Simulation summary

| Crystal | Space group | Case | Theory | Remark | Result |
|---|---|---|---|---|---|
| Zr2Mo3C5 | Cmcm | (312) surface | DFT-r2SCAN | - | surface energy per unit area 2.49 J/m² |
| sodium aluminum sulfide NaAlS$_2$ | I$\bar{4}$2d | - | DFT-r2SCAN | - | ΔE$_f$ -1.42 eV atom⁻¹ |
| HfMoC2 | P63/mmc | - | DFT-r2SCAN | - | V/N 11.2 Å3/atom |
| Zn$_3$GeTe$_5$ | P1 | neutral point defect V$_\text{Ge}$ | r2SCAN+rVV10 | - | vacancy-induced change in total magnetic moment 0.00 μB |
| RhCuAl$_2$ intermetallic | Fm$\bar{3}$m | (211) facet | DFT-r2SCAN | - | electron work function 4.48 eV |
| Mg$_{11}$GaSe$_8$S$_4$ | P1 | - | HSEsol | - | V/N 24.6 Å3/atom |
| copper magnesium zinc telluride Cu$_2$Mg$_{11}$Zn$_{15}$Te$_{27}$ | R3m | - | DFT-r2SCAN | - | V/N 29.9 Å3/atom |
| Cs2Ni3BC13Te4 | P-6 | - | DFT-r2SCAN | - | fractional area of the dominant set of symmetry-equivalent faces on the Wulff polyhedron 86 %; equilibrium crystal shape (ECS) flatness 14.96; crystal elongation from the Wulff construction 1; particle sphericity from the Wulff construction 0.36 |
| NaSr2(SO4)2(OH) | P3121 | - | DFT-r2SCAN | - | V/N 13.0 Å3/atom |
| lithium scandium nickel germanide LiScNiGe | F$\bar{4}$3m | (100) facet, no spin | r2SCAN+rVV10 | may be polar | surface energy per unit area 1.75 J/m² |
| Sc$_2$Ti$_4$GeO$_{13}$ | Cm | - | DFT-r2SCAN | - | V/N 11.7 Å3/atom |
| bismuth arsenide BiAs | R3 | no spin | r2SCAN+rVV10 | - | D$_{calc}$ 7.86 g/cm^3; atomisation energy per atom 2.76 eV atom⁻¹; total density of states (TDOS) at E$_F$ 0.142 per eV per atom |